Simulation summary

At the r²SCAN, against HSE06's band edges level, Sn_Bi in monoclinic Ba2ErBiO6 (barium erbium bismuth oxide) (#12) (remark: 4f levels left out) shows a defect donor level below the conduction band edge of 3.10 eV, an acceptor ionization energy ΔE_A from the valence band edge of 0.98 eV and a depth of the defect's deepest level from the nearer band edge of 0.98 eV.

According to DFT-r2SCAN, orthorhombic La3Ni4Si4 (lanthanum nickel silicide) (#71) has a net spin moment of 0.00 Bohr magnetons per atom.

According to r²SCAN+rVV10, 1T-TiTe2 (P-3m1) has a Wulff shape elongation of 1, a flatness of the crystal's equilibrium form of 2.99, a fraction of the Wulff shape covered by the predominant {hkl} family of 53 %, a Wulff-averaged surface energy of 0.37 J m-2, a nanoparticle formation energy (size 5 nm) of -0.732 eV/atom and a sphericity (Wulff construction) of 0.77.

According to DFT-r2SCAN, monoclinic La24HfTi11O60 (lanthanum hafnium titanium oxide) (#6) has a crystal density of 5.55 g/cm³, a formation energy ΔE_cp relative to the most competing phases of 3 meV atom⁻¹ and a cohesive energy E_c of 7.05 eV/atom.

At the r²SCAN+rVV10 level, Heusler ScNi2Sn shows a shear elastic modulus of 61 GPa and an E-modulus of 162 GPa.

At the DFT-r2SCAN level, triclinic Cd7Zn8GeSe8S8 (#1) shows a net spin moment of 0.00 Bohr magnetons per atom.

At the DFT-r2SCAN level, the (010) surface of YMg2Ga4 (Immm) (remark: on (010), next to Ga) shows a r²SCAN co-adsorption energy of adjacent H2 fragments of 0.23 eV.

At the r²SCAN, against HSE06's band edges level, Al_Zr in tetragonal Zr3TiO8 (zirconium titanium oxide) (#121) shows a defect donor level below the conduction band edge of 4.03 eV, an acceptor ionization energy ΔE_A from the valence band edge of 1.10 eV, a depth of the defect's deepest level from the nearer band edge of 1.10 eV, a defect-related photoluminescence (PL) peak energy of 3.07 eV and a classical barrier for nonradiative carrier capture of 1.93 eV.

At the DFT-r2SCAN level, Nb7Ru6B8 (P6/m) shows a shear elastic modulus of 170 GPa and an E-modulus of 426 GPa.

According to DFT-r2SCAN, the (0001) surface of hexagonal Ir-Ga-Sn compound Ir2GaSn2 (#194) has a specific surface energy of 0.67 J m-2.

At the DFT-r2SCAN level, hexagonal La-Hf-Ni-Rh compound La12HfNi23Rh36 (#187) shows a formation energy of -0.38 eV/atom.

According to DFT-r2SCAN, the (111) surface of Ag3In(PO4)2 (C2/m) has a specific surface energy of 0.54 J m-2.

At the DFT-r2SCAN level, tetragonal CuCd2GaTe4 (copper cadmium gallium telluride) (#82) shows an optical dielectric constant calculated with r2SCAN of 9.50.

According to r²SCAN+rVV10, against HSE06's band edges, O_i in monoclinic Cu2In2Te3S (#5) has an acceptor ionization energy ΔE_A from the valence band edge of 0.49 eV and a depth of the defect's deepest level from the nearer band edge of 0.49 eV.

At the HSEsol level, monoclinic PbMg12Zn11Se24 (lead magnesium zinc selenide) (#6) shows a computed bandgap of 1.85 eV.

According to DFT-r2SCAN, cubic NiGe53 (nickel germanide) (#216) has a formation energy of 0.02 eV/atom.

According to DFT-r2SCAN, the (10-10) surface of trigonal Zr-Co compound Zr3Co (#164) has a specific surface energy of 1.51 J m-2.

According to DD-RSH-CAM with spin-orbit coupling, ZnGeO3 ilmenite has a computed smallest vertical gap relative to the band gap E_g, both from DD-RSH-CAM of 0.18 eV.

According to r²SCAN+rVV10, Sc4Te5S (C2/m) has a net spin moment of 0.00 Bohr magnetons per atom.

According to r²SCAN+rVV10, cubic Mg3Zr3N (magnesium zirconium nitride) (#227) has an incompressibility of 98 GPa.

According to DFT-r2SCAN, the (011) surface of orthorhombic PrAsO (#44) has a specific surface energy of 0.73 J m-2.

According to the study of a defect (r²SCAN, against HSE06's band edges), Co_Ge in tetragonal Ag6GeO4(SO4) (#141) has a mid-gap defect formation energy in the most favourable chemical-potential limit of 1.15 eV and a mid-gap defect formation energy minimised over sites and allowed chemical potentials of 1.15 eV.

According to DFT-r2SCAN, TaAs (Fm-3m) (no spin) has a formation energy of -0.03 eV/atom.

According to HSE06 with spin-orbit coupling, HgZn7Te8O32 (C2) has a computed bandgap of 2.09 eV.

According to DFT-r2SCAN, hexagonal Hf-Mn compound HfMn2 (#194) has a net spin moment of 0.00 Bohr magnetons per atom.

According to DFT-r2SCAN, the (100) surface of monoclinic HoP5 (holmium phosphide) (#11) (remark: 4f levels left out) has an electron affinity (semilocal DFT) of 4.47 eV and a semilocal IP of 4.78 eV.

At the r²SCAN+rVV10 level, a neutral Si vacancy in SbSiTe3 (R-3) (Si-rich) shows a formation enthalpy of 0.80 eV.

According to DFT-r2SCAN, the (100) surface of tetragonal Cu8Ge (copper germanide) (#139) has a specific surface energy of 1.58 J m-2.

According to DFT-HSE06, tetragonal Zn4BeS5 (zinc beryllium sulfide) (#82) has a computed min. direct gap of 3.94 eV.

According to r²SCAN+rVV10, monoclinic Cd3Zn2TeSe4 (#8) has a computed bandgap of 1.11 eV.

At the DFT-r2SCAN level, H_i in chalcopyrite ZnSiSb2 (remark: may include the filling of a band) shows an interstitial hydrogen binding energy of -1.19 eV.

According to the study of a defect (r²SCAN, against HSE06's band edges), Li_Mg in tetragonal Mg2SnGeP4 (#82) has a mid-gap defect formation energy in the most favourable chemical-potential limit of 0.76 eV and a mid-gap defect formation energy minimised over sites and allowed chemical potentials of 0.71 eV.